First-principles data

We ran r2SCAN+rVV10 on NaTlO2 in I-42d and found that its magnetic moment is 0.0 μB/atom.